Computed values

| Formula | System | Functional | Result |
|---|---|---|---|
| a perfect crystal of fcc Cu | pulled normal to (410) at 0 K with the lateral lattice held and no shear, in its smallest cell, which allows no slip, tension positive | r²SCAN | normal stress σ at a strain of 0% 0.0 GPa; normal stress σ at a strain of 3% 5.5 GPa; normal stress σ at a strain of 6% 10.2 GPa; normal stress σ at a strain of 9% 14.1 GPa; normal stress σ at a strain of 12% 17.2 GPa; normal stress σ at a strain of 15% 19.7 GPa |
| Zr substituting for Al at the Σ5 (210)[001] symmetric tilt grain boundary in CsCl-type NiAl | GB doped with 1 Zr per 0.37 nm², tension along z (GB normal) at 0 K, ε<sub>xx</sub> = ε<sub>yy</sub> = 0, 88-site bicrystal, min. width 5.7 Å, inter-GB distance 14 Å, ε<sub>zz</sub> referred to the undoped bicrystal length, σ<sub>zz</sub> > 0 for tension | r²SCAN | normal stress σ at a strain of 14.25% 17.1 GPa; normal stress σ at a strain of 18% 13.0 GPa |